DFT results

rhombohedral BaTiO$_{3}$ [R3m, no. 160], As on the O site
functional: DFT (r2SCAN)
Q$_{Bader}$(As), q = +7: 2.61 e